Simulation summary

[r2SCAN+rVV10] Cl-substituted rutile GeO2(110) (initially bare, 5.6 O/nm² replaced, 2 Cl per O), 1.07 nm² supercell (remark: a rebuilt layer, which a real surface needn't reach; sensitive to the slab's thickness): HOMO level of the slab's upper half relative to vacuum = -7.75 eV, LUMO level of the upper half of the slab relative to vacuum = -4.41 eV
[HSE06//r2SCAN+rVV10] GaN(10-10):NH2,H (one NH2 per top Ga, one H per top N) with 1.0 NH2 nm⁻² → F, 0.99 nm² supercell: HOMO level of the slab's upper half relative to vacuum = -6.26 eV, LUMO level of the upper half of the slab relative to vacuum = -2.45 eV
[r2SCAN+rVV10] I-covered Si(100) at 5.1 I atoms/nm², starting from the clean p(2×2) buckled-dimer surface, 1.18 nm² supercell (remark: this method missed its lab check on level shifts): HOMO level of the slab's upper half relative to vacuum = -5.56 eV, LUMO level of the upper half of the slab relative to vacuum = -4.56 eV
[r2SCAN+rVV10] 4H-SiC(000-1), with one H on each top C atom, after replacing 12.2 H per nm² by I, 0.98 nm² cell (remark: a rebuilt layer, which a real surface needn't reach; on the hexagonally stacked one of this polytype's two terraces; this method missed its lab check on level shifts): HOMO level of the slab's upper half relative to vacuum = -5.25 eV, LUMO level of the upper half of the slab relative to vacuum = -3.94 eV
[r2SCAN+rVV10] reorganized form of the bare monoclinic ZrO2 (001) facet after removal of 5.6 O/nm² and addition of 2 Br in place of each, 1.07 nm² supercell (remark: a rebuilt layer, which a real surface needn't reach): HOMO level of the slab's upper half relative to vacuum = -7.16 eV, LUMO level of the upper half of the slab relative to vacuum = -4.44 eV